[rev-vdW-DF2] cyclo-C(CHCH2)CHCH(O)CHCHCH adsorbed on Mo(111): shortest C–Mo bond length between adsorbate and surface = 2.24 Å, shortest O–Mo bond length between adsorbate and surface = 2.12 Å, maximum C-C bond length within the adsorbate = 1.52 Å, internal C-O bond length of the adsorbate = 1.48 Å